{"compound": "α-Al2O3", "system": "Tc_Al, charge 0, spin 1, about C1 symmetry, nucleus: O with 3 Al at 1.82 to 1.96 Å and 1 Tc at 2.04 Å, 2.04 Å from the atom with the most spin", "method": "r2SCAN on HSE06 geometries", "CQ(¹⁷O) [MHz]": 2.47, "net unpaired spin inside the atomic Voronoi polyhedron [electrons]": 0.046}
{"compound": "beta-Ga2O3", "space_group": "C2/m", "system": "Be_Ga–Ge_Ga complex, charge +1, spin 1/2, on the Ga site with 4 O at a mean 1.84 Å and the Ga site with 4 O at a mean 1.84 Å, about C1 symmetry, nucleus: O with 1 Be at 1.60 Å and 2 Ga at 1.84 to 1.95 Å, 2.65 Å from the atom with the most spin", "method": "r2SCAN on HSE06 geometries", "CQ(¹⁷O) [MHz]": 4.97, "net unpaired spin inside the atomic Voronoi polyhedron [electrons]": 0.057}
{"compound": "m-HfO2", "system": "Y_Hf–Zr_Hf complex, charge 0, spin 1/2, about C1 symmetry, nucleus: O with 1 Zr at 1.99 Å, 1 Hf at 2.10 Å and 1 Y at 2.16 Å, 2.9 Å from the atom with the most spin", "method": "r2SCAN on HSE06 geometries", "CQ(¹⁷O) [MHz]": -1.02, "net unpaired spin inside the atomic Voronoi polyhedron [electrons]": 0.037}
{"compound": "rutile (TiO2)", "system": "Al_Ti–H_i complex, charge -1, spin 1/2, about C1 symmetry, nucleus: O with 3 Ti at 1.88 to 2.04 Å, 2.04 Å from the atom with the most spin", "method": "r2SCAN on HSE06 geometries", "CQ(¹⁷O) [MHz]": 1.22, "net unpaired spin inside the atomic Voronoi polyhedron [electrons]": 0.010}